DFT results

alpha-Al2O3, complex formed by a N atom occupying an O lattice site and an Y atom occupying an Al lattice site (NO–YAl), charge 0, spin 1/2, about C1 symmetry, nucleus: Al with 5 O at 1.86 to 2.00 Å and 1 N at 1.88 Å, 1.88 Å from the atom with the most spin by PBEsol on HSE06 geometries (remark: the isotropic part lacks core polarization) → a_iso(²⁷Al) -27.1 MHz, axial part b of the aluminum-27 hyperfine interaction (A∥ = A_iso + 2b) 0.73 MHz
AlN, complex formed by a Hf atom occupying an Al lattice site and a N monovacancy (HfAl–VN), charge +1, spin 1/2, about Cs symmetry, nucleus: Al with 4 N at 1.87 to 1.90 Å, 3.28 Å from the atom with the most spin, mean of 2 alike by HSE06 (remark: the isotropic part lacks core polarization) → a_iso(²⁷Al) 10.5 MHz, axial part b of the aluminum-27 hyperfine interaction (A∥ = A_iso + 2b) 0.90 MHz